Relaxed structures from a DFT study of the Cd vacancy at the Cd core of the 30° Shockley partial in CdTe (F-43m)

They can include metastable forms and reference structures, such as a clean host or a free molecule. Learned potentials proposed many of the starting structures, and made any amorphous part.

The defect in the perfect supercell (Cd287Te288, charge -1, net moment 1 μB), relaxed in r2SCAN:
575
Lattice="24.0947 -22.7167 0 24.0947 22.7167 0 0 0 18.5481" pbc="T T T"
Te 24.098 -19.878 0
Cd 26.775 -18.93 -0.001
Te 18.741 -16.096 0
Te 26.777 -16.09 -0.001
Cd 21.419 -15.148 0
Te 13.384 -12.311 0.001
Te 21.421 -12.306 0
Te 29.456 -12.302 -0.001
Cd 16.062 -11.364 0
Cd 24.1 -11.357 0
Te 16.065 -8.523 0
Te 24.105 -8.517 -0.001
Cd 10.705 -7.577 0
Cd 18.744 -7.574 0
Te 10.71 -4.736 0
Te 18.743 -4.733 -0.001
Cd 5.35 -3.788 0.001
Cd 13.387 -3.787 0
Cd 21.422 -3.783 -0.001
Te 45.514 -0.951 0.002
Te 5.358 -0.948 0
Te 13.389 -0.948 0
Te 21.418 -0.942 0
Cd 8.034 0.002 0
Cd 16.065 0.008 -0.001
Cd 24.097 0.004 -0.001
Te 8.037 2.84 0
Te 16.062 2.845 -0.001
Te 24.09 2.844 0
Te 32.127 2.83 -0.001
Te 40.158 2.83 0.001
Cd 10.714 3.797 0
Cd 18.735 3.808 0
Cd 26.769 3.788 -0.001
Cd 34.808 3.768 -0.002
Cd 42.834 3.776 -0.001
Te 10.715 6.63 0
Te 26.764 6.628 0.001
Te 34.802 6.613 0.001
Cd 21.401 7.596 -0.001
Cd 29.442 7.57 0.001
Cd 37.478 7.563 0.001
Te 29.441 10.411 0.002
Cd 24.067 11.366 0.001
Cd 32.119 11.353 0.001
Cd 16.035 11.529 0.001
Te 32.122 14.194 0.001
Cd 18.577 15.111 0.01
Cd 26.751 15.143 0.001
Te 26.769 17.984 0.001
Cd 24.091 22.712 0
Cd 38.91 -7.637 2.208
Cd 22.756 -18.934 2.318
Te 22.76 -16.091 2.318
Te 30.793 -16.088 2.317
Cd 17.4 -15.153 2.318
Cd 25.439 -15.142 2.317
Te 17.402 -12.31 2.319
Te 25.44 -12.302 2.318
Te 33.475 -12.297 2.313
Cd 20.081 -11.361 2.318
Cd 28.122 -11.353 2.317
Cd 36.161 -11.332 2.289
Te 12.046 -8.523 2.319
Te 20.084 -8.52 2.318
Te 28.137 -8.513 2.311
Te 36.171 -8.504 2.292
Cd 14.724 -7.576 2.319
Cd 22.764 -7.571 2.317
Cd 30.831 -7.577 2.293
Te 38.819 -4.765 2.298
Te 6.693 -4.736 2.319
Te 14.727 -4.735 2.318
Te 22.761 -4.73 2.318
Te 30.808 -4.735 2.308
Cd 9.369 -3.787 2.318
Cd 17.405 -3.784 2.318
Cd 25.443 -3.785 2.315
Cd 33.505 -3.815 2.28
Cd 41.481 -3.811 2.291
Te 33.474 -0.965 2.308
Te 41.495 -0.957 2.316
Te 1.341 -0.948 2.319
Te 9.374 -0.948 2.319
Te 17.403 -0.945 2.318
Te 25.435 -0.944 2.318
Cd 4.016 -0.001 2.319
Cd 12.05 0.004 2.318
Cd 20.08 0.01 2.318
Cd 28.117 -0.003 2.314
Cd 36.16 -0.04 2.295
Cd 44.165 -0.01 2.315
Te 4.02 2.839 2.318
Te 12.051 2.841 2.318
Te 20.074 2.849 2.318
Te 28.108 2.84 2.318
Te 36.146 2.812 2.312
Te 44.175 2.836 2.318
Cd 6.697 3.791 2.317
Cd 14.726 3.804 2.317
Cd 22.752 3.797 2.319
Cd 30.789 3.779 2.316
Cd 38.818 3.772 2.318
Te 14.719 6.638 2.312
Te 22.745 6.635 2.317
Te 30.782 6.622 2.319
Te 38.818 6.616 2.319
Cd 9.377 7.588 2.314
Cd 17.387 7.614 2.309
Cd 25.422 7.579 2.319
Cd 33.462 7.563 2.318
Te 17.373 10.446 2.294
Te 25.419 10.418 2.318
Te 33.461 10.405 2.32
Cd 20.048 11.381 2.315
Cd 28.097 11.358 2.32
Cd 36.138 11.352 2.319
Te 20.045 14.214 2.301
Te 28.101 14.198 2.319
Cd 22.719 15.146 2.312
Cd 30.779 15.141 2.32
Te 22.748 17.987 2.315
Cd 25.421 18.927 2.318
Te 24.097 -19.878 4.637
Cd 26.774 -18.93 4.636
Te 18.742 -16.095 4.637
Te 26.776 -16.09 4.636
Cd 21.419 -15.147 4.636
Cd 29.455 -15.139 4.635
Te 13.384 -12.311 4.637
Te 21.422 -12.306 4.637
Te 29.457 -12.301 4.636
Cd 16.062 -11.364 4.637
Cd 24.101 -11.357 4.636
Cd 32.141 -11.353 4.629
Te 16.066 -8.522 4.637
Te 24.107 -8.516 4.634
Te 32.141 -8.515 4.629
Cd 10.703 -7.576 4.638
Cd 18.745 -7.573 4.637
Cd 26.792 -7.572 4.628
Cd 34.833 -7.581 4.601
Te 10.71 -4.736 4.637
Te 18.744 -4.732 4.637
Te 26.782 -4.731 4.633
Te 34.81 -4.737 4.626
Te 42.827 -4.731 4.63
Cd 5.349 -3.789 4.637
Cd 13.387 -3.786 4.637
Cd 21.423 -3.781 4.637
Cd 29.468 -3.793 4.625
Cd 37.498 -3.81 4.605
Te 37.483 -0.96 4.631
Te 5.357 -0.948 4.637
Te 13.389 -0.947 4.637
Te 21.418 -0.94 4.638
Te 29.455 -0.949 4.633
Te 45.511 -0.948 4.636
Cd 8.033 0.002 4.637
Cd 16.065 0.008 4.636
Cd 24.098 0.005 4.637
Cd 32.14 -0.015 4.625
Cd 40.159 -0.015 4.631
Te 8.035 2.84 4.636
Te 16.062 2.846 4.636
Te 24.09 2.845 4.638
Te 32.127 2.83 4.633
Te 40.158 2.832 4.637
Cd 10.712 3.795 4.635
Cd 18.736 3.808 4.636
Cd 26.77 3.788 4.638
Cd 34.809 3.766 4.629
Cd 42.834 3.778 4.636
Te 10.71 6.631 4.635
Te 18.726 6.645 4.631
Te 26.763 6.629 4.639
Te 34.802 6.612 4.635
Cd 13.388 7.591 4.632
Cd 21.404 7.588 4.636
Cd 29.442 7.57 4.638
Cd 37.478 7.563 4.637
Te 13.383 10.422 4.627
Te 21.4 10.424 4.634
Te 29.44 10.411 4.639
Cd 16.062 11.375 4.632
Cd 24.076 11.366 4.638
Cd 32.119 11.352 4.639
Te 16.053 14.208 4.631
Te 24.076 14.205 4.634
Te 32.12 14.193 4.639
Cd 18.727 15.142 4.636
Cd 26.753 15.143 4.638
Te 26.768 17.983 4.638
Cd 21.404 18.924 4.635
Cd 24.09 22.713 4.636
Te 36.136 -8.513 6.948
Cd 30.806 -7.574 6.949
Te 38.813 -4.728 6.95
Cd 33.479 -3.796 6.946
Cd 22.755 -18.935 6.956
Te 22.759 -16.092 6.955
Te 30.791 -16.088 6.955
Cd 17.402 -15.151 6.956
Cd 25.437 -15.144 6.955
Te 17.403 -12.308 6.955
Te 25.438 -12.303 6.955
Te 33.47 -12.299 6.954
Cd 20.082 -11.36 6.955
Cd 28.12 -11.356 6.954
Te 12.046 -8.524 6.956
Te 20.087 -8.519 6.955
Te 28.12 -8.516 6.953
Cd 14.725 -7.576 6.955
Cd 22.768 -7.571 6.954
Cd 38.814 -7.568 6.955
Te 6.692 -4.736 6.956
Te 14.728 -4.735 6.955
Te 22.763 -4.73 6.954
Te 30.793 -4.733 6.951
Cd 9.368 -3.788 6.956
Cd 17.405 -3.783 6.955
Cd 25.446 -3.787 6.954
Cd 41.493 -3.799 6.954
Te 33.468 -0.951 6.952
Te 41.494 -0.952 6.956
Te 1.339 -0.947 6.956
Te 9.373 -0.949 6.955
Te 17.403 -0.943 6.955
Te 25.437 -0.945 6.955
Cd 4.015 0 6.955
Cd 12.05 0.004 6.955
Cd 20.079 0.014 6.956
Cd 28.12 -0.004 6.954
Cd 36.15 -0.016 6.951
Cd 44.168 -0.009 6.956
Te 4.019 2.84 6.955
Te 12.049 2.841 6.955
Te 28.11 2.838 6.955
Te 36.143 2.83 6.955
Te 44.174 2.836 6.956
Te 20.071 2.854 6.958
Cd 6.696 3.791 6.955
Cd 14.724 3.798 6.955
Cd 22.751 3.797 6.957
Cd 30.792 3.776 6.955
Cd 38.82 3.776 6.956
Te 14.719 6.633 6.955
Te 22.742 6.637 6.958
Te 30.784 6.62 6.956
Te 38.819 6.62 6.956
Cd 9.377 7.582 6.954
Cd 17.394 7.587 6.958
Cd 25.42 7.579 6.958
Cd 33.464 7.559 6.955
Te 17.39 10.422 6.962
Te 25.417 10.419 6.96
Te 33.461 10.402 6.956
Cd 12.059 11.367 6.952
Cd 20.065 11.369 6.958
Cd 28.096 11.358 6.958
Cd 36.138 11.352 6.956
Te 20.067 14.206 6.964
Te 28.096 14.199 6.96
Cd 22.742 15.147 6.96
Cd 30.775 15.14 6.957
Te 22.75 17.988 6.957
Cd 25.424 18.929 6.957
Te 24.097 -19.878 9.274
Cd 26.773 -18.931 9.274
Te 18.741 -16.095 9.274
Te 26.775 -16.09 9.274
Cd 21.419 -15.148 9.274
Cd 29.455 -15.14 9.275
Te 13.384 -12.311 9.274
Te 21.421 -12.306 9.274
Te 29.455 -12.302 9.273
Cd 16.063 -11.364 9.274
Cd 24.1 -11.357 9.273
Cd 32.139 -11.354 9.278
Te 16.066 -8.522 9.273
Te 24.106 -8.516 9.274
Te 32.133 -8.516 9.271
Cd 10.704 -7.577 9.274
Cd 18.745 -7.573 9.273
Cd 26.79 -7.572 9.277
Cd 34.821 -7.576 9.286
Te 10.71 -4.736 9.274
Te 18.745 -4.733 9.273
Te 26.782 -4.731 9.274
Te 34.804 -4.733 9.269
Te 42.825 -4.73 9.281
Cd 5.349 -3.789 9.275
Cd 13.387 -3.786 9.274
Cd 21.423 -3.782 9.273
Cd 29.468 -3.792 9.278
Cd 37.49 -3.802 9.287
Te 37.481 -0.954 9.274
Te 5.356 -0.949 9.274
Te 13.389 -0.947 9.273
Te 21.418 -0.941 9.273
Te 29.454 -0.949 9.274
Te 45.51 -0.948 9.276
Cd 8.033 0.001 9.274
Cd 16.065 0.008 9.274
Cd 24.099 0.004 9.274
Cd 32.139 -0.015 9.279
Cd 40.159 -0.014 9.28
Te 8.035 2.84 9.273
Te 16.062 2.846 9.275
Te 24.091 2.844 9.274
Te 32.127 2.831 9.276
Te 40.158 2.833 9.275
Cd 10.712 3.795 9.274
Cd 18.735 3.809 9.28
Cd 26.771 3.787 9.274
Cd 34.809 3.767 9.28
Cd 42.834 3.778 9.276
Te 10.71 6.63 9.274
Te 18.724 6.647 9.288
Te 26.764 6.628 9.275
Te 34.802 6.613 9.276
Cd 13.386 7.591 9.277
Cd 21.403 7.588 9.28
Cd 29.443 7.569 9.274
Cd 37.478 7.563 9.275
Te 13.38 10.422 9.279
Te 21.397 10.426 9.286
Te 29.441 10.41 9.276
Cd 16.057 11.377 9.287
Cd 24.075 11.366 9.281
Cd 32.12 11.352 9.274
Te 16.046 14.211 9.286
Te 24.071 14.205 9.29
Te 32.121 14.193 9.275
Cd 18.722 15.144 9.29
Cd 26.75 15.142 9.281
Te 26.767 17.983 9.276
Cd 21.402 18.925 9.278
Cd 24.09 22.712 9.275
Cd 22.755 -18.935 11.594
Te 22.759 -16.092 11.593
Te 30.792 -16.089 11.592
Cd 17.4 -15.153 11.593
Cd 25.438 -15.143 11.593
Te 17.402 -12.31 11.592
Te 25.438 -12.303 11.592
Te 33.472 -12.298 11.595
Cd 20.08 -11.361 11.592
Cd 28.12 -11.354 11.593
Cd 36.157 -11.329 11.614
Te 12.047 -8.524 11.592
Te 20.084 -8.52 11.592
Te 28.131 -8.515 11.595
Te 36.146 -8.501 11.601
Cd 14.725 -7.576 11.592
Cd 22.764 -7.572 11.592
Cd 30.823 -7.575 11.607
Te 6.693 -4.736 11.593
Te 14.727 -4.736 11.592
Te 22.761 -4.73 11.591
Te 30.804 -4.734 11.595
Te 38.806 -4.746 11.599
Cd 9.369 -3.788 11.592
Cd 17.405 -3.785 11.592
Cd 25.444 -3.786 11.594
Cd 33.501 -3.814 11.62
Cd 41.475 -3.811 11.617
Te 33.472 -0.963 11.596
Te 41.494 -0.956 11.597
Te 1.339 -0.949 11.593
Te 9.373 -0.948 11.592
Te 17.404 -0.945 11.592
Te 25.436 -0.945 11.592
Cd 4.014 -0.002 11.593
Cd 12.05 0.004 11.592
Cd 20.08 0.01 11.593
Cd 28.118 -0.004 11.595
Cd 36.157 -0.035 11.611
Cd 44.164 -0.01 11.597
Te 4.019 2.839 11.592
Te 12.05 2.841 11.592
Te 20.074 2.849 11.596
Te 28.108 2.839 11.593
Te 36.145 2.816 11.598
Te 44.174 2.835 11.594
Cd 6.697 3.79 11.593
Cd 14.725 3.803 11.594
Cd 22.752 3.796 11.594
Cd 30.789 3.778 11.595
Cd 38.818 3.772 11.594
Te 14.718 6.638 11.599
Te 22.745 6.634 11.597
Te 30.783 6.621 11.593
Te 38.817 6.617 11.593
Cd 9.376 7.587 11.595
Cd 17.384 7.617 11.61
Cd 25.423 7.578 11.594
Cd 33.462 7.562 11.594
Te 25.42 10.417 11.598
Te 33.461 10.405 11.593
Te 17.367 10.452 11.629
Cd 20.046 11.382 11.604
Cd 28.098 11.358 11.595
Cd 36.139 11.352 11.593
Te 20.031 14.217 11.63
Te 28.1 14.198 11.597
Cd 22.71 15.146 11.612
Cd 30.778 15.14 11.594
Te 22.745 17.987 11.599
Cd 25.42 18.926 11.595
Cd 38.865 -7.608 11.681
Te 24.098 -19.878 13.911
Cd 26.775 -18.931 13.911
Te 18.741 -16.096 13.911
Te 26.777 -16.09 13.911
Cd 21.418 -15.149 13.911
Cd 29.457 -15.141 13.913
Te 13.384 -12.311 13.911
Te 21.42 -12.307 13.911
Te 29.454 -12.303 13.91
Cd 16.062 -11.364 13.911
Cd 24.099 -11.358 13.91
Cd 32.137 -11.349 13.918
Te 16.065 -8.523 13.911
Te 24.104 -8.517 13.91
Te 32.169 -8.515 13.916
Cd 10.705 -7.577 13.911
Cd 18.744 -7.574 13.911
Cd 26.788 -7.573 13.912
Te 34.844 -4.767 13.912
Te 10.71 -4.736 13.911
Te 18.744 -4.733 13.91
Te 26.782 -4.732 13.911
Te 42.816 -4.73 13.934
Cd 5.349 -3.789 13.911
Cd 13.387 -3.787 13.91
Cd 21.422 -3.783 13.91
Cd 29.47 -3.796 13.916
Te 29.455 -0.951 13.911
Te 37.492 -0.996 13.92
Te 45.513 -0.95 13.912
Te 5.357 -0.949 13.911
Te 13.389 -0.948 13.91
Te 21.418 -0.943 13.911
Cd 8.034 0.001 13.911
Cd 16.065 0.007 13.91
Cd 24.098 0.004 13.911
Cd 32.142 -0.016 13.917
Cd 40.153 -0.018 13.92
Te 8.036 2.839 13.911
Te 16.062 2.845 13.911
Te 24.091 2.844 13.912
Te 32.127 2.83 13.912
Te 40.158 2.83 13.912
Cd 10.713 3.795 13.911
Cd 18.735 3.808 13.914
Cd 26.77 3.788 13.911
Cd 34.808 3.769 13.914
Cd 42.834 3.776 13.913
Te 10.713 6.629 13.91
Te 18.727 6.645 13.92
Te 26.764 6.628 13.912
Te 34.802 6.614 13.912
Cd 13.385 7.613 13.918
Cd 21.402 7.594 13.914
Cd 29.443 7.57 13.912
Cd 37.478 7.563 13.912
Te 13.373 10.435 13.935
Te 21.395 10.428 13.92
Te 29.442 10.411 13.913
Cd 24.069 11.366 13.915
Cd 32.12 11.352 13.912
Cd 16.021 11.505 13.937
Te 24.073 14.205 13.922
Te 32.123 14.193 13.912
Cd 18.589 15.133 13.938
Cd 26.749 15.143 13.915
Te 26.768 17.984 13.912
Cd 21.385 18.92 13.919
Cd 24.091 22.712 13.912
Cd 34.897 -7.636 14.031
Cd 37.563 -3.864 14.021
Te 15.92 14.301 14.093
Cd 22.754 -18.937 16.23
Te 22.758 -16.094 16.23
Te 30.798 -16.087 16.229
Cd 17.401 -15.152 16.23
Cd 25.436 -15.145 16.229
Te 17.402 -12.309 16.23
Te 25.437 -12.304 16.229
Te 33.478 -12.295 16.228
Cd 20.081 -11.361 16.229
Cd 28.119 -11.356 16.229
Cd 36.118 -11.2 16.232
Te 12.047 -8.524 16.23
Te 20.084 -8.52 16.229
Te 28.129 -8.517 16.229
Te 36.433 -8.435 16.214
Cd 14.725 -7.576 16.229
Cd 22.765 -7.572 16.229
Cd 30.822 -7.584 16.229
Te 38.848 -5.01 16.219
Te 6.693 -4.736 16.23
Te 14.727 -4.736 16.229
Te 22.761 -4.731 16.229
Te 30.811 -4.739 16.227
Cd 9.369 -3.788 16.229
Cd 17.404 -3.785 16.229
Cd 25.443 -3.787 16.228
Cd 33.516 -3.823 16.222
Cd 41.364 -3.817 16.235
Te 33.478 -0.968 16.228
Te 41.496 -0.963 16.23
Te 1.342 -0.947 16.23
Te 9.373 -0.949 16.229
Te 17.403 -0.945 16.229
Te 25.435 -0.946 16.229
Cd 4.017 0 16.23
Cd 12.05 0.003 16.229
Cd 20.079 0.009 16.229
Cd 28.118 -0.004 16.228
Cd 36.164 -0.033 16.23
Cd 44.166 -0.018 16.231
Te 4.022 2.84 16.23
Te 12.05 2.84 16.229
Te 20.074 2.848 16.23
Te 28.108 2.838 16.23
Te 36.145 2.818 16.23
Te 44.174 2.831 16.23
Cd 6.7 3.792 16.229
Cd 14.724 3.804 16.229
Cd 22.751 3.797 16.23
Cd 30.789 3.779 16.229
Cd 38.819 3.773 16.23
Te 14.72 6.636 16.23
Te 22.745 6.635 16.231
Te 30.783 6.621 16.23
Te 38.818 6.618 16.23
Cd 9.385 7.59 16.229
Cd 17.384 7.627 16.233
Cd 25.421 7.579 16.23
Cd 33.462 7.562 16.23
Te 25.42 10.418 16.232
Te 33.462 10.404 16.231
Te 17.358 10.452 16.237
Cd 20.025 11.398 16.229
Cd 28.096 11.358 16.231
Cd 36.139 11.352 16.23
Te 20.029 14.226 16.24
Te 28.101 14.198 16.231
Cd 22.699 15.144 16.235
Cd 30.778 15.14 16.23
Te 22.749 17.987 16.232
Cd 25.42 18.927 16.231
Te 15.92 14.307 18.32
Cd 34.916 -7.635 18.42
Cd 37.569 -3.875 18.434
Cd 29.457 -15.14 18.545
Cd 32.139 -11.348 18.539
Te 32.184 -8.514 18.533
Cd 26.789 -7.573 18.546
Te 34.848 -4.768 18.531
Te 26.782 -4.731 18.546
Te 42.819 -4.741 18.527
Cd 29.47 -3.795 18.537
Te 29.455 -0.951 18.545
Te 37.497 -1.005 18.535
Cd 32.141 -0.016 18.538
Cd 40.154 -0.018 18.542
Te 18.727 6.643 18.544
Cd 13.386 7.619 18.542
Te 13.385 10.439 18.519
Te 21.392 10.43 18.542
Te 24.076 14.204 18.546
Cd 21.382 18.918 18.546
